Calculated properties

At the DFT (PBEsol) level, Hf2CN (R-3m) (+3% biaxial strain in the (11-20) plane) shows a mean atomic volume of 12 Å3/atom.
According to DFT (PBE), ordered Ge<sub>0.5</sub>Si<sub>0.5</sub>O<sub>2</sub> (F-43m) has a calculated min. direct gap of 4.310 eV.